First-principles data

When cubic Cd4TeSe3 (P-43m, no. 215) is calculated with DFT-LDA, the energy relative to the composition-weighted average of CdTe and CdSe in their F-43m forms is 10.75 meV/atom.